Computed values

| Compound | Symmetry | Case | Theory | Result |
|---|---|---|---|---|
| Co2Ni2Zn | I4/mmm | u: 6.0, double counting: fixed, kelvin: 600 | PBEsol+DMFT at 600 K with U = 6 eV and a fixed double counting | magnetic-ion PDOS normalized to the total DOS at the poorer DMFT gap edge (0 when the gap is absent or determined by a wide band) 0.0 % |
| LiNiIr2 | Imm2 | - | r2SCAN meta-GGA | mean atomic volume 12.7 Å³/atom |